Crystal  Space group  Method  Result
Pd2Cu3Ga8  Cmmm  DFT-r2SCAN  Drude plasma energy ħΩ_p 6.62 eV; rms band velocity at the Fermi level 9.39 ×10⁵ m/s; ρλ 11.2 ×10⁻¹⁶ Ω m²; lowest free-carrier plasma energy 5.77 eV; Drude plasma energy (maximum over directions) 7.19 eV; resistivity × MFP along the best axis 9.66 ×10⁻¹⁶ Ω m²
monoclinic FeV2Te4  C2/m, #12  DFT-HSE06  calculated energy band gap 0.00 eV
hexagonal MnZn2  P-62m, #189  DFT-r2SCAN  calculated energy band gap 0.00 eV
hexagonal Th5Pb4  P6_3/mcm, #193  DFT-r2SCAN  NN Th–Pb separation 3.21 angstrom; closest Th–Th contact distance 3.32 angstrom
rhombohedral Al3C  R-3m, #166  DFT-r2SCAN  real part of the dielectric function at 633 nm -5.9; imaginary permittivity ε″ at 633 nm 19
monoclinic Rb3Nb2AsSe11  Cc, #9  DFT-HSE06  calculated energy band gap 1.95 eV
orthorhombic MgCoNi14  Amm2, #38  DFT-r2SCAN  (ρλ)_max (worst transport axis) 10.9 ×10⁻¹⁶ Ω m²; degree of transport spin polarisation 64 %
tetragonal MgRu4Si3  P4/mmm, #123  DFT-HSE06  calculated energy band gap 0.00 eV